DFT results

r2SCAN+rVV10 predicts that the reaction Ru(tmm)(CO)3 → Ru(tmm)(CO)2* + CO* (Ru(tmm)(CO)3 = tricarbonyl(trimethylenemethane)ruthenium) at a full inhibitor layer of FC6H4NH2 (bound by FC6H4NH2 → C6H5NF* + ½ H2; 2.5 per nm²), less one molecule per cell, on bare Ru(0001) (1.57 nm² cell) has a Bader charge of the reacting C atom at the transition state of 0.52 e.

r2SCAN+rVV10 predicts that the reaction Ru(cymene)(chd) → C16H21Ru* + H* (by C-H scission; Ru(cymene)(chd) = (1,3-cyclohexadiene)(p-cymene)ruthenium) on Pt(111) (clean surface) (1.07 nm² cell) (remark: crowded by its periodic images; its electronic state is in doubt) has a Bader charge of the reacting C atom at the transition state of -0.13 e and a Bader charge of the reacting H atom at the transition state of 0.01 e.

r2SCAN+rVV10 gives the reaction Co(CO)3(NO) → Co(CO)2(NO)* + CO* on Co(0001) (clean surface) (0.84 nm² cell) a Bader charge of the reacting C atom at the transition state of 0.83 e.

r2SCAN+rVV10 predicts that the reaction C8H20NSi* + H2O → SiMe2(nBu)(NMe2) + OH* at a full inhibitor layer of butyl(dimethylamino)dimethylsilane (bound by SiMe2(nBu)(NMe2) → SiC8H20N* + ½ H2; 2.0 per nm²) on W(110) (clean surface) (1.48 nm² cell) has a Bader charge of the reacting C atom at the transition state of -1.20 e, a Bader charge of the reacting N atom at the transition state of -1.46 e, a Bader charge of the reacting O atom at the transition state of -1.25 e and a Bader charge of the reacting H atom at the transition state of 0.49 e.